r2SCAN predicts that cubic BAs (boron arsenide) [#216] (in tension along [210], other stresses relaxed) has a length of the most stretched B–As bond at 0% tensile strain of 2.072 angstrom, a length of the most stretched B–As bond at 1% tensile strain of 2.081 angstrom, a length of the most stretched B–As bond at 2.5% tensile strain of 2.095 angstrom, a length of the most stretched B–As bond at 5% tensile strain of 2.119 angstrom, a length of the most stretched B–As bond at 7.5% tensile strain of 2.146 angstrom and a length of the most stretched B–As bond at 10% tensile strain of 2.173 angstrom. RPBE on r2SCAN geometries gives vacancy-mediated migration of Os in tetragonal IrO₂ (iridium oxide) [#136] (on Ir's site, paired with a vacancy of Ir) (remark: the same calculation in r2SCAN missed its lab check) an activation energy of diffusion at a fixed vacancy concentration of 4.03 eV. LDA on r2SCAN+rVV10 geometries gives an unsupported (101) nanosheet comprising 6 cationic layers of t-ZrO₂ (P42/nmc) (indexed on a 3.6 × 3.6 × 5.2 Å cell, bare, doped with 1 Be for Zr and 1 O vacancy per 45 Å² cell, dopants in the outermost cation layer) (remark: not checked against measurements) a dopant solution energy per Be atom, wurtzite BeO consumed and monoclinic ZrO₂ released of 1.209 eV per Be and a doping-induced shift of the dopant-side vacuum level relative to the far-side vacuum level of -0.11 eV. r2SCAN+rVV10//rev-vdW-DF2 predicts that the CH₂CH₂CH₂CH₂CH₂CH₂ ring adsorbed on Rh(100) (remark: the same calculation in rev-vdW-DF2 missed its lab check) has an energy of adsorption (negative = exothermic) of -0.93 eV and a ΔE_form (ref. CH₄(g) and H₂(g)) of 3.42 eV. ωB97M-V//ωB97X-D3(BJ) predicts that the gas-phase dissociation GeF(hmds)⁻ → Ge(hmds)⁻ + F (hmds: bis(trimethylsilyl)amido) (remark: not checked against measurements) has an energy of dissociation at 0 K of 5.44 eV. LAK on r2SCAN geometries predicts that an O atom (bonded to 3 Ga; 3.56 Å from the defect) at interstitial H (charge -1; as H on metal; nearest metals Ga at 1.7 Å, Ga at 1.9 Å, Ga at 2.7 Å, Ga at 3.3 Å and Ga at 3.4 Å) in amorphous Ga-Zn oxide (Ga:Zn = 5:1) (remark: such values missed their lab check; a learned potential made the glass; usually not the lowest form at this charge) has an oxygen-17 quadrupolar coupling C_Q of 5.40 MHz. rev-vdW-DF2 predicts that a bilayer of GaSe-type Ga2SeTe (Se-Ga-Ga-Te from the bottom) on SnSe2 sliding from AbC AccA to AbC BaaB stacking (sites lettered from the bottom, anions in capitals, strained to a common lattice) (remark: not checked against measurements) has a lattice const. of 3.892 angstrom. PBEsol predicts that the band of the C-H stretch of CH3 bonded to N (the lower in wavenumber of 2 such; one mode per cell) at the reacting site after the step SiMe3(NMe2) → SiMe3* + NMe2* on bare InP(110) (1.5 nm² cell) (remark: not checked against measurements; the product may have lower forms; rough, from few k-points) has an integrated IR absorption intensity per cell, summed over both in-plane polarisations of 210 km/mol. r2SCAN+rVV10 gives a freestanding 6-cation-layer (100) slab cleaved from bulk C2/m β-Ga₂O₃ (indexed on a 12.2 × 3.0 × 5.8 Å cell, 2×1 cell, bare, doped with 1 Mg for Ga and 1 interstitial H per 35 Å² cell, dopants in the outermost cation layer) (remark: not checked against measurements) a mean bond-vector displacement upon doping in cation plane 1 from the face nearest the dopants of 0.25 angstrom, a mean bond-vector displacement upon doping in cation plane 2 from the face nearest the dopants of 0.03 angstrom, a mean bond-vector displacement upon doping in cation plane 3 from the face nearest the dopants of 0.01 angstrom, a mean bond-vector displacement upon doping in cation plane 4 from the face nearest the dopants of 0.00 angstrom, a mean bond-vector displacement upon doping in cation plane 5 from the face nearest the dopants of 0.00 angstrom and a mean bond-vector displacement upon doping in cation plane 6 from the face nearest the dopants of 0.00 angstrom. r2SCAN+rVV10 predicts that an N atom (in C8H24N4Ta; bonded to 2 C and Ta; N-C 1.44 to 1.45 Å, N-Ta 2.04 Å; one of 2 alike) of reacted Ta(NMe2)5 (split into C8H24FN4Ta (with F from the slab, with no bond to the surface) and C2H6N (on Si)) on F/Si(100)-(2×1) (1 ML, one F per dimer atom) (coverage 0.85 per nm²) (remark: other products may be lower) has a height above the topmost non-hydrogen atom of the adsorbate-free surface of 3.1 angstrom. LAK on r2SCAN geometries predicts that a Ga atom (bonded to 5 O at 1.85 to 2.05 Å) in amorphous multicomponent oxide with In, Ga and Zn cations in a mole ratio of 1:2:1 (defect-free, quenched sample 5) (remark: such values missed their lab check; a learned potential made the glass) has a quadrupole interaction constant C_Q of the ⁷¹Ga nucleus of -21.6 MHz. r2SCAN predicts that Ti substituting for Si at the coincidence interface of C54 TiSi₂(001) with N-terminated wurtzite AlN(0001̄) (substituting on the most compressed Si site, one antisite atom per 0.79 nm², matched at 4:9 surface cells, rotated by 0.1°, AlN strained by 2.5% and 1.9%, with a the shortest axis and c the longest) (remark: not checked against measurements; an idealized interface, with no sites tried inside the AlN) has a bulk-to-segregation-site energy difference for the solute, substitutional in bulk TiSi₂ as reference (negative = exothermic segregation) of 0.11 eV. LAK on r2SCAN geometries predicts that a Zn atom (bonded to 4 O; 2.84 Å from the defect) at interstitial H (charge -1; as H on metal; nearest metals Zn at 1.6 Å, Zn at 1.7 Å, Zn at 2.8 Å, Zn at 2.8 Å and Ga at 2.9 Å) in amorphous multicomponent oxide with In, Ga and Zn cations in a mole ratio of 1:3:6 (remark: such values missed their lab check; a learned potential made the glass; usually not the lowest form at this charge; includes a lasting rearrangement of the glass) has a ⁶⁷Zn NMR quadrupolar coupling parameter C_Q of 13.8 MHz. HSE06 on r2SCAN+rVV10 geometries predicts that the 180-degree domain wall lying in (010) in ferroelectric Pca21 Hf₀.₉₂₉Y₀.₀₃₆Nb₀.₀₃₆O₂ (with the tetragonal pattern reversed and the polar layers in register, which is locally Pbca, one random arrangement of 168 sites) (remark: not checked against measurements) has a domain wall formation energy per unit area of -29 mJ/m². r2SCAN+rVV10 predicts that (Ca, Sn) co-doped layered hexagonal AlN with 16.7% Ca and 16.7% Sn on the cation sites, layers held flat (stress-free, one quasi-random Al32Ca8Sn8N48 cell) (remark: not checked against measurements) has an a lattice parameter of 3.466 angstrom and a c-axis lattice parameter of 4.422 angstrom. r2SCAN-D4/SMD//B3LYP-D4 gives the aqueous In(OH)₂(H₂O)-AsH₂ + OH⁻ reaction (In–As cleavage, InAs cluster model) (6 further explicit waters, etchant at 1 mol/L, hydrolysis) (remark: this method missed its lab check; the change with temperature is unreliable; the metal has fewer neighbors than in many solids, so may react far more easily than its film; the metal may hold too few waters; ωB97M-V's barriers on metals are below measured ones) a log10 of the Eyring rate constant per bond (s⁻¹) at 80 °C and 1 M etchant of -1.7.